DFT results

According to optB88-vdW, LiCuHfBr6 [#146] (+2.25% shear deformation between [1-100] and [0001]) has a strain-induced change in total energy of 0.418 meV/atom and a shear component of the stress tensor of 0.130 GPa.
At the r2SCAN meta-GGA level, Rh2CuGa [#225] (keeping the Rh2CuSn lattice) shows an electron-phonon mass enhancement parameter λ of 0.303 and a 300 K electron mean free path of 9.256 nm.
At the HSE06 hybrid DFT level, K2Cd2OSe2 [C2/m] (+3% biaxial strain in the (010) plane) shows a lattice parameter a of 13.55 Å, a unit cell dimension b of 4.182 Å, a unit-cell edge length c of 7.841 Å, a crystallographic density Dx of 4.176 g/cc, an average nearest-neighbor distance ⟨dNN⟩ of 2.507 Å and a shortest O–neighbor distance in the first coordination shell of 2.133 Å.
According to r2SCAN meta-GGA, MnRh2Al3 [#123] (+3% equibiaxial strain in (110), other strain components zero) has a mean density of states in a window of roughly ±0.2 eV centred on EF of 0.312 states/eV per atom, a spin polarisation of the electronic states near the Fermi level of -19.52 %, a largest local magnetic moment (spin contribution) of 3.304 μB, a strain-induced change in total energy of 24.47 meV/atom and a half-trace of the in-plane stress tensor (compression negative) of 8.973 GPa.
According to HISS, Ca2Pd2Sn [#71] has an average volume per atom of 23.2 Å³ per atom.
At the r2SCAN+D3(BJ)-ATM level, BeZn2S3 [#44] (under 3 GPa) shows an average volume per atom of 17.0 Å³ per atom.
According to SevenNet-0 (machine-learned potential), Au2Cu [#12] has an average volume per atom of 16.1 Å³ per atom.
At the r2SCAN+D3(BJ) level, SnMoS4 [#6] shows an average volume per atom of 20.5 Å³ per atom.